Formula  System  Functional  Remark  Bader effective charge of tungsten in the ground state [e]  Q_Bader of W (final state, incl. core-hole charge) [e]
pristine tungsten (110) substrate  surface W atom (bonded to H and 10 W; level with the adsorbate-free surface's top heavy atom; one of 4 alike) beside the adsorbed product of the step H2 → H* + H* (H2 dissociates at a bond to H), at a coverage of 0.88/nm²  r2SCAN on r2SCAN+rVV10 geometries  the product may have lower forms  0.07  -0.50